hexagonal RuZr<sub>3</sub>N<sub>4</sub> in P-6m2, #187 was studied in PET-OMAD-S (machine-learned potential), where its lowest optical phonon frequency at Γ (imaginary shown as negative) equals -285.5 1/cm.
triclinic TaYBr<sub>2</sub>Cl<sub>6</sub> in P1, #1 (+1% [001] uniaxial strain) was studied in PBE+D3(BJ), where its cell volume per atom equals 29.5 Å^3/atom.
orthorhombic VTa<sub>2</sub>C<sub>3</sub> in Immm, #71 ((100) plane strained biaxially by +1.5%) was studied in DFT-LDA (remark: doubtful), where its E<sub>strained</sub> − E<sub>unstrained</sub> equals 8.925 meV atom⁻¹.
Within WC, Mn4Ga3Al in Pmmm (on the lattice of Ti4Ga3Al) is found to have a magnetic moment per atom of 1.37 μB per atom.